Computed values

LAK on r2SCAN geometries predicts that a Ga atom (neighbours O at 1.87, 1.92, 1.92 and 1.92 Å; nearest metal Ga at 2.77 Å; 1.81 Å from the defect) at an O vacancy (charge +1; the missing O was bonded to 3 Ga; nearest metals Ga at 1.5 Å, Ga at 1.8 Å, Ga at 2.3 Å, Ga at 3.2 Å and Ga at 3.3 Å) in Ga2O3 in the amorphous phase (remark: a learned potential made the glass; this form is never the stable one in HSE06) has a s-projected atomic spin population (PAW sphere) of 0.039 electrons, a p contribution to the atom's net spin in its projector augmented-wave (PAW) sphere of 0.067 electrons and a d component of the site-projected spin magnetisation (PAW sphere) of 0.017 electrons.
LAK on r2SCAN geometries gives an In atom (neighbours O at 2.14, 2.14, 2.21 and 2.27 Å; nearest metal In at 3.40 Å; 2.09 Å from the defect) with the most spin in its sphere at an O vacancy holding two H (charge +1; as H2; the missing O was bonded to 2 In and 2 Zn; nearest metals In at 2.1 Å, Zn at 2.3 Å, In at 2.6 Å, Zn at 3.0 Å and Ga at 3.4 Å) in amorphous indium gallium zinc oxide with an atomic ratio of In:Ga:Zn = 1:1:2 (remark: a learned potential made the glass; it may ionize in a larger cell; this form is never the stable one in HSE06) a s-projected atomic spin population (PAW sphere) of 0.183 electrons, a p contribution to the atom's net spin in its projector augmented-wave (PAW) sphere of 0.084 electrons and a d component of the site-projected spin magnetisation (PAW sphere) of 0.003 electrons.
HSE06 on r2SCAN geometries predicts that an In atom (neighbours O at 2.10, 2.13, 2.17, 2.18 and 2.20 Å; nearest metal Ga at 3.06 Å; 5.06 Å from the defect) at an O vacancy (charge +1; the missing O was bonded to 1 Ga and 2 Zn; nearest metals Zn at 1.8 Å, Ga at 1.8 Å, Ga at 2.8 Å, Zn at 2.9 Å and Zn at 3.4 Å) in amorphous indium gallium zinc oxide with an atomic ratio of In:Ga:Zn = 1:3:6 (remark: a learned potential made the glass; it may ionize in a larger cell; this form is never the stable one in HSE06) has a s-projected atomic spin population (PAW sphere) of 0.003 electrons, a p contribution to the atom's net spin in its projector augmented-wave (PAW) sphere of 0.001 electrons and a d component of the site-projected spin magnetisation (PAW sphere) of 0.000 electrons.
r2SCAN predicts that an O atom (neighbours Ga at 1.84 Å (which has 3 O), Ga at 1.86 Å (4 O), Zn at 2.03 Å (4 O); 2.85 Å from the defect) at an O vacancy (charge +1; the missing O was bonded to 2 Ga and 2 Zn; nearest metals Ga at 1.8 Å, Ga at 1.9 Å, Zn at 2.5 Å, Zn at 2.7 Å and Zn at 3.3 Å) in amorphous indium gallium zinc oxide with an atomic ratio of In:Ga:Zn = 1:1:4 (remark: a learned potential made the glass; it may ionize in a larger cell; this form is never the stable one in HSE06) has a s-projected atomic spin population (PAW sphere) of 0.006 electrons and a p contribution to the atom's net spin in its projector augmented-wave (PAW) sphere of 0.036 electrons.